an isolated slab with 8 metal-atom layers built from bulk P42/nmc HfO2 in the (112) orientation (Miller indices referred to a 3.6 × 3.6 × 5.2 Å cell, 1 HCl adsorbed per 36 Å² surface cell on each side) was studied in r2SCAN+rVV10 (remark: not checked against measurements; it may have no barrier to the lower form; only metastable), where its surface energy σ (mean of both faces, relative to the crystal and free HCl at 0 K) equals 0.8 J m⁻², its E_rel w.r.t. monoclinic P21/c bulk and HCl(g) at 0 K equals 355.1 meV per cation, its E_ads per HCl on the clean slab (negative if exothermic) equals -2.919 eV and its ΔE above the lowest-energy configuration found for the same film equals 83 meV per cation.
Within PBEsol on r2SCAN+rVV10 geometries, a polar o-phase (Pca21) Hf0.5Zr0.5O2 (010) film with 6 layers of metal ions and vacuum on both sides (alternating hafnium and zirconium planes, polar along c, 1 by 2 cell, both faces bare) (remark: not checked against measurements; it may have no barrier to the lower form; only metastable) is found to have a surface energy σ (mean of both faces) of 1.8 J m⁻², an energy with respect to the bulk monoclinic (P21/c) phase of 553.9 meV per cation and a magnitude of the vacuum potential step across the slab of 0.00 eV.
Within LDA on r2SCAN+rVV10 geometries, an isolated slab with 6 metal-atom layers built from bulk P42/nmc ZrO2 in the (001) orientation ((a, b, c) = (3.6, 3.6, 5.2) Å for indexing, bare slab in a (2 × 1) simulation cell) (remark: not checked against measurements) is found to have a surface energy σ (mean of both faces) of 1.7 J m⁻², an energy with respect to the bulk monoclinic (P21/c) phase of 502.8 meV per cation, an energy of the uncleaved crystal above the bulk monoclinic phase (space group P21/c) of 54.7 meV per cation and a magnitude of the vacuum potential step across the slab of 0.00 eV.